DFT results

DFT-PBE run on monoclinic HfNbV₂O₈ (space group C2/m), spins ferromagnetic finished: formation energy = -2.70 eV per atom
PBE+U run on orthorhombic LiBa₂Mn₃O₆ (space group Fmmm) finished: unit-cell parameter a = 8.344 Å, unit cell dimension b = 11.63 Å, c lattice constant = 14.49 Å
DFT (LDA) run on ordered In₀.₅Ga₀.₅Se, freestanding sheet (remark: doubtful) finished: ionization potential (IP) = 6.22 eV
DFT-PBE run on KBiZr2O6 (space group Pmm2) finished: formation energy = -2.62 eV per atom
GW (G0W0@LDA) run on bromellite (BeO) finished: calculated Eg = 10.64 eV [observed: band gap 10.6 eV]
DFT-PBEsol run on monoclinic PdNi₃Sn₂Si₂ (space group Pm), -1.5% biaxial strain in the (001) plane finished: density of states within about 0.2 eV of the Fermi energy = 0.464 states/eV per atom, E_strained − E_unstrained = 3.518 meV/atom, mean in-plane normal stress in the tension-positive convention = -2.393 GPa
DFT-PBEsol run on orthorhombic VMoGeSi₃ (space group Amm2) finished: average volume per atom = 13.4 Å3/atom
PET-OMAD-S (machine-learned potential) run on trigonal GaAlNP (space group P3m1), -2% biaxial strain in the (10-10) plane (remark: without LO-TO splitting) finished: maximum zone-center phonon frequency (no LO-TO splitting) = 684 cm⁻¹
DFT-PBEsol run on hexagonal ZrWN₂ (space group P6̄m2), at 7.5 GPa finished: unit-cell parameter a = 2.932 Å, c lattice constant = 5.675 Å, ρ = 11.91 g/cm³, average nearest-neighbor distance ⟨dNN⟩ = 2.164 Å, average of the 6 shortest interatomic distances from the W site = 2.117 Å
MACE-MPA-0+D3(BJ) (machine-learned potential) run on monoclinic SnSSe (space group P2₁/m), -1.6% biaxial strain in the (100) plane finished: average volume per atom = 23.3 Å3/atom
PET-OMat-S (machine-learned potential) run on Ag3PbP7 (space group P21/m) finished: bulk elastic modulus = 42 GPa
HSE06@PBE run on YF3 (space group Pnma), +3% biaxial strain in the (001) plane finished: calculated lowest direct bandgap = 9.980 eV